DFT results

Rb4AuBrCl2 (I4/mmm, no. 139) by r2SCAN+rVV10 => average Bader volume of Rb 29.2 Å3, average Bader volume of Au 49.7 Å3, average Bader volume of Br 46.5 Å3, average Bader volume of Cl 42.3 Å3
RbAg2IrCl8 (P-1) by r2SCAN+rVV10 => average Bader volume of Rb 27.6 Å3, average Bader volume of Ag 18.4 Å3, average Bader volume of Ir 13.9 Å3, average Bader volume of Cl 27.2 Å3
Ca4LaAg2 (P21/m) by r²SCAN => average Bader volume of Ca 21.4 Å3, average Bader volume of La 40.2 Å3, average Bader volume of Ag 52.7 Å3
Ru2RhPt (P4mm, no. 99) by r²SCAN => average Bader volume of Ru 13.2 Å3, average Bader volume of Rh 13.8 Å3, average Bader volume of Pt 15.7 Å3
Ca6ZnIn5 (Cmmm, no. 65) by r²SCAN => average Bader volume of Ca 15.6 Å3, average Bader volume of Zn 33.8 Å3, average Bader volume of In 41.1 Å3
Y4ZrAl5 (P4/mmm, no. 123) by r²SCAN => average Bader volume of Y 17.7 Å3, average Bader volume of Zr 18.6 Å3, average Bader volume of Al 27.3 Å3
(NH4)2VOF4 (Pna21, no. 33) by r2SCAN+U+rVV10 => average Bader volume of N 14.2 Å3, average Bader volume of H 2.4 Å3, average Bader volume of V 7.0 Å3, average Bader volume of O 15.5 Å3, average Bader volume of F 14.0 Å3
cubic pyrochlore Cd2Re2O7 by r²SCAN => average Bader volume of Cd 14.8 Å3, average Bader volume of Re 10.1 Å3, average Bader volume of O 12.0 Å3
Fr2IBr (R-3m, no. 166) by r2SCAN+rVV10 => average Bader volume of Fr 47.1 Å3, average Bader volume of I 63.1 Å3, average Bader volume of Br 49.1 Å3
CuAuF6 (P21/c, no. 14) by r2SCAN+U => average Bader volume of Cu 8.6 Å3, average Bader volume of Au 13.2 Å3, average Bader volume of F 13.9 Å3
Rb3SiF7 (P4/mbm, no. 127) by r²SCAN => average Bader volume of Rb 24.9 Å3, average Bader volume of Si 2.3 Å3, average Bader volume of F 14.8 Å3
Rb2AgInF6 (Fm-3m, no. 225) by r²SCAN => average Bader volume of Rb 26.5 Å3, average Bader volume of Ag 18.4 Å3, average Bader volume of In 10.9 Å3, average Bader volume of F 15.8 Å3
Sc4CoRh (C2/c, no. 15) by r²SCAN => average Bader volume of Sc 13.7 Å3, average Bader volume of Co 25.5 Å3, average Bader volume of Rh 37.4 Å3
AmMgH4 (Cmc21, no. 36) by r²SCAN => average Bader volume of Am 22.1 Å3, average Bader volume of Mg 5.7 Å3, average Bader volume of H 10.0 Å3
LaCu2Sn (P63/mmc, no. 194) by r²SCAN => average Bader volume of La 22.1 Å3, average Bader volume of Cu 17.5 Å3, average Bader volume of Sn 26.2 Å3
Sr2Au15In2 (R-3m, no. 166) by r²SCAN => average Bader volume of Sr 18.6 Å3, average Bader volume of Au 20.7 Å3, average Bader volume of In 19.8 Å3
RbAsF4 (P21, no. 4) by r²SCAN => average Bader volume of Rb 26.3 Å3, average Bader volume of As 15.5 Å3, average Bader volume of F 16.3 Å3
Na3Th2PaTe6 (C2/m, no. 12) by r2SCAN+rVV10 => average Bader volume of Na 9.9 Å3, average Bader volume of Th 25.3 Å3, average Bader volume of Pa 25.6 Å3, average Bader volume of Te 46.1 Å3
Ba2Cu3MgF14 (P-1, no. 2) by r²SCAN => average Bader volume of Ba 22.8 Å3, average Bader volume of Cu 7.4 Å3, average Bader volume of Mg 5.0 Å3, average Bader volume of F 12.8 Å3
Ti4CAs2P (P-3m1) by r²SCAN => average Bader volume of Ti 9.4 Å3, average Bader volume of C 15.1 Å3, average Bader volume of As 22.4 Å3, average Bader volume of P 20.1 Å3
Zr4InSn (P4/mcc, no. 124) by r²SCAN => average Bader volume of Zr 20.6 Å3, average Bader volume of In 27.2 Å3, average Bader volume of Sn 28.0 Å3
Cr2MoO8 (Cm, no. 8) by r2SCAN+U+rVV10 => average Bader volume of Cr 6.9 Å3, average Bader volume of Mo 9.2 Å3, average Bader volume of O 14.7 Å3
Li2RhF6 (P42/mnm, no. 136) by r²SCAN => average Bader volume of Li 2.9 Å3, average Bader volume of Rh 10.4 Å3, average Bader volume of F 13.3 Å3
SrLa2Ir9 (R-3m, no. 166) by r²SCAN => average Bader volume of Sr 15.8 Å3, average Bader volume of La 19.2 Å3, average Bader volume of Ir 18.7 Å3
CaCr2O(PO4)2 (Pnma) by r2SCAN+U => average Bader volume of Ca 12.1 Å3, average Bader volume of Cr 8.0 Å3, average Bader volume of P 2.7 Å3, average Bader volume of O 14.4 Å3
SrNi4Ga8 (I4/mmm) by r²SCAN => average Bader volume of Sr 16.2 Å3, average Bader volume of Ni 13.4 Å3, average Bader volume of Ga 15.1 Å3
LaCm4N5 (I4, no. 79) by r²SCAN => average Bader volume of La 18.9 Å3, ⟨V_Bader⟩(Cm) 18.1 Å3, average Bader volume of N 14.9 Å3
CaB2C6 (Fmm2, no. 42) by r²SCAN => average Bader volume of Ca 14.5 Å3, average Bader volume of B 3.3 Å3, average Bader volume of C 13.6 Å3
Ce3CI5 (P-1) by r2SCAN+U => average Bader volume of Ce 23.2 Å3, average Bader volume of C 16.0 Å3, average Bader volume of I 50.8 Å3
V5Cr4Pd (P4/mmm, no. 123) by r²SCAN => average Bader volume of V 11.4 Å3, average Bader volume of Cr 13.9 Å3, average Bader volume of Pd 18.6 Å3
Mg14NiCu (Amm2, no. 38) by r²SCAN => average Bader volume of Mg 13.7 Å3, average Bader volume of Ni 46.4 Å3, average Bader volume of Cu 42.2 Å3
Sr2MnSnCl8 (P2/m, no. 10) by r2SCAN+U+rVV10 => average Bader volume of Sr 18.7 Å3, average Bader volume of Mn 11.7 Å3, average Bader volume of Sn 23.1 Å3, average Bader volume of Cl 33.6 Å3